DFT results

amorphous Si3N4 surface with 4.3 F atoms and 4.3 NH groups per nm², reaction N-H* + Hf(NEtMe)4 → N-Hf(NEtMe)3* + HNEtMe (Hf(NEtMe)4 = tetrakis(ethylmethylamido)hafnium), A = 1.16 nm² per cell; ωB97M-V//r2SCAN+rVV10 (remark: not checked against measurements; its edge-sharing tetrahedra may be unusually reactive; one patch of a glass that a learned potential made; the slab has a lower form); reaction energy (from the separated reactants to the adsorbed products) -1.80 eV; reaction energy (from the separated reactants to the separated products) -1.12 eV; desorption energy of the gaseous product 0.68 eV